a-InGaZnO₄ obtained at a quenching rate of 3 K ps⁻¹, Ga atom (bonded to 4 O; 2.99 Å from the defect) at an O vacancy holding one H (charge -1; as H on metal; the missing O was bonded to 2 In and 1 Zn; nearest metals In at 1.8 Å, In at 1.8 Å, Zn at 2.0 Å, Ga at 3.0 Å and Ga at 3.4 Å) by r²SCAN (remark: not checked against measurements; a learned potential made the glass; metals trap two of the electrons, and in HSE06 such forms are almost never as stable as charge +1; without the cell's charged background, about 0.2 eV higher per unit of positive charge; with the core hole its sign may differ) → initial-state contribution to the Ga 1s binding energy shift from the average over Ga atoms in the defect-free film 0.58 eV, initial-state Ga 1s core-level shift (CLS) from the same atom's binding energy in the pristine structure 0.37 eV